We ran HSE06+D3(BJ) on AuCN in P6mm (remark: doubtful: it includes the strain energy of another functional's geometry) and found that its heat of formation is 0.47 eV per atom.

When TaSi3C4 in R3m is calculated with PBEsol, the volume per atom is 11.3 Å^3/atom.